DFT results

[rev-vdW-DF2] Pt4Cu3Al3 (space group P3m1), neutral Pt vacancy (next to 4 Al and 4 Cu), 30-atom cell, from the pure elements (remark: doubtful: it includes the strain energy of another functional's geometry): formation energy = 1.5 eV
[PBEsol+D3(BJ)] Cd5HgTe6 (space group #146), neutral V_Te center (site 3 of 4), supercell size: 24 atoms, reference: pure elements (remark: doubtful: it includes the strain energy of another functional's geometry): formation energy = 2.5 eV